compound & symmetry & theory & remark & E_form [eV atom⁻¹] \\
\hline
TiNi5Al4 & P4/mmm & MACE-MPA-0 (machine-learned potential) & - & -0.60 \\
ZnHg4Se5 & I-4 & r2SCAN+D4 & doubtful: it includes the strain energy of another functional's geometry & -0.35 \\